Simulation summary

| crystal | space group | case | functional | remark | result | measured |
|---|---|---|---|---|---|---|
| KCuS2 | Cmcm | - | r2SCANh | - | volume 29 Å³ per atom | - |
| Tb4Hf3O12 | P-1 | - | r2SCAN | 4f moments left out | magnetic moment 0.0 μB per atom | - |
| TaSiAs | P4/nmm | - | r2SCAN, from the Fermi surface | - | mean plasma frequency 2.75 eV | - |
| gamma-Mg2SiO4 | - | temperature: 300 | r2SCAN | - | lattice thermal conductivity along c at 300 K by the Boltzmann equation in r2SCAN 33.36 W/(m K) | Mg2SiO4 (forsterite, Pnma): thermal conductivity 5.12 W/(m K) (average over directions) |